Calculated properties

Task: estimate the HSE06 result for Mn$_8$C [Fm-3m, no. 225] (remark: doubtful).
Answer: volume 16 Å³/atom